According to optB88-vdW//rev-vdW-DF2, Al(N(CH₃)₂)(CH₃O)* → Al(CH₃O)* + N(CH₃)₂* on the Al-terminated D0_23-ZrAl₃(110) surface (remark: the same calculation in rev-vdW-DF2 missed its lab check) has an activation energy from the adsorbed reactant of 0.86 eV.

According to rev-vdW-DF2, the surface reaction CHCHCHCHC* → CHCHCHC* + CH* on the Si termination of HfSi(210) indexed with b < c < a (remark: this method missed its lab check; the barrier may be too low, as DFT didn't follow the whole path) has an activation energy from the adsorbed reactant of 1.11 eV.

According to optB88-vdW//rev-vdW-DF2, the reaction N2* → 2 N* on Si-terminated NbSi2(10-12) precovered with 5.9 N per nm² (1.53 nm² cell) (remark: the same calculation in rev-vdW-DF2 missed its lab check on clean surfaces' barriers; the surface itself rearranges; the layer rearranges into a lower form than its reference; counts from the reactant's rearranged layer) has an activation energy from the adsorbed reactant of 0.71 eV and a reverse activation barrier from the separately adsorbed products of 2.03 eV.

At the RPBE//rev-vdW-DF2 level, the reaction SiH₃N(CH₃)₂* → SiH₂N(CH₃)₂* + H* on Si-terminated IrSi(011) (axes b < a < c) precovered with 5.1 F per nm² (1.57 nm² cell) (remark: it may split as it lands; only an estimate, as no saddle converged) shows an activation energy from the adsorbed reactant of 0.30 eV.

According to optB88-vdW//rev-vdW-DF2, the reaction Ni(tmeda)Cl2* → NiCl2* + tmeda* on Al/Ni-terminated NiAl(110) precovered with 7.3 CH3 per nm² (1.64 nm² cell, tmeda: tetramethylethylenediamine) (remark: the same calculation in rev-vdW-DF2 missed its lab check on clean surfaces' barriers; DFT didn't follow the whole path) has an activation energy from the adsorbed reactant of 0.83 eV.

According to RPBE//rev-vdW-DF2, adsorbed CH₂CHCHC → adsorbed CHCHCHC + adsorbed H on η2-CuAl(001) with Al/Cu termination, lattice axes labelled so that b < c < a has an activation energy from the adsorbed reactant of 1.11 eV.

According to RPBE//rev-vdW-DF2, the H-elimination step cyclo[C(CH₂CH₃)(O)CHCCHCH]* → cyclo[C(CH₂CH₃)(O)CHCCCH]* + H* on an Ir(100) slab has an activation energy from the adsorbed reactant of 0.51 eV.

At the RPBE//rev-vdW-DF2 level, the dissociation step *Rh(CH₂CHCH)(CO)₂ → *Rh(CO)₂ + *CH₂CHCH on the (100) facet of Rh shows an activation energy from the adsorbed reactant of 0.17 eV.

According to rev-vdW-DF2, the reaction Hf(NH)F* → HfF* + NH* on Hf/N-terminated HfN(100) (remark: this method missed its lab check; the saddle has no imaginary mode on a rigid slab) has an activation energy from the adsorbed reactant of 2.68 eV.

According to r2SCAN+rVV10//rev-vdW-DF2, the breakup of surface-bound CC(O)O into adsorbed CO₂ and a C adatom on the (10-15) face of ruthenium already carrying 14.8 oxygen atoms per square nanometer (1.35 nm² cell) (remark: the same calculation in rev-vdW-DF2 missed its lab check on clean surfaces' barriers; the layer rearranges into a higher form than its reference, and a lower one may exist; the search may have missed a lower arrangement of the layer) has an activation energy from the adsorbed reactant of 0.59 eV.

At the r2SCAN+rVV10//rev-vdW-DF2 level, H₂* → 2 H* on silicon-terminated Mo₃Si(110) precovered with 8.9 silicon atoms per square nanometre (1.35 nm² cell) (remark: the same calculation in rev-vdW-DF2 missed its lab check on clean surfaces' barriers; DFT didn't follow the whole path) shows an activation energy from the adsorbed reactant of 0.37 eV, a reverse activation barrier from the separately adsorbed products of 1.42 eV and an energy of the activated complex relative to the reactant in the gas phase of 0.30 eV.

According to optB88-vdW//rev-vdW-DF2, the reaction Sc(acac)3* → Sc(CH3C(O)CHC(CH2)O)(acac)2* + H* on Al/Sc-terminated Al3Sc(111) precovered with 1.5 acac per nm² (2.03 nm² cell, acac: acetylacetonate) (remark: the same calculation in rev-vdW-DF2 missed its lab check on clean surfaces' barriers; the barrier may be too high, as the path starts above the reactants' lowest state; the layer rearranges into a higher form than its reference, and a lower one may exist) has an activation energy from the adsorbed reactant of 1.04 eV and an energy of the activated complex relative to the reactant in the gas phase of -1.71 eV.

At the optB88-vdW//rev-vdW-DF2 level, the reaction MoOCl3* → MoCl3* + O* on Mo(110) precovered with 10.7 CO per nm² (1.12 nm² cell) (remark: the same calculation in rev-vdW-DF2 missed its lab check on clean surfaces' barriers; an adsorbed state may be short-lived; it may split as it lands; the saddle has no imaginary mode on a rigid slab; an earlier saddle may be higher) shows an activation energy from the adsorbed reactant of 0.08 eV.

At the RPBE//rev-vdW-DF2 level, the elementary step AlHI₂* + * → AlI₂* + H* on Ni₂Al₃(10-11) with Al termination shows an activation energy from the adsorbed reactant of 0.37 eV and an energy of the activated complex relative to the reactant in the gas phase of -1.50 eV.

According to optB88-vdW//rev-vdW-DF2, H elimination from adsorbed Si₃H₈ to adsorbed SiH₃SiHSiH₃ on Si-terminated RhSi(011) (MnP-type, lattice axes b < a < c) carrying 8.8 Cl/nm² (1.58 nm² cell) (remark: the same calculation in rev-vdW-DF2 missed its lab check on clean surfaces' barriers; the barrier may be far too high, as the path may not begin at the reactant's lowest pose; the layer rearranges into a higher form than its reference, and a lower one may exist; the barrier may be too low, as DFT didn't follow the whole path) has an activation energy from the adsorbed reactant of 0.58 eV and an energy of the activated complex relative to the reactant in the gas phase of 0.02 eV.

At the RPBE//rev-vdW-DF2 level, the splitting of surface-bound CH₃CCH₃ into surface-bound CH₃CCH₂ and one hydrogen adatom on the molybdenum/silicon-terminated (110) face of tetragonal MoSi₂ shows an activation energy from the adsorbed reactant of 0.62 eV.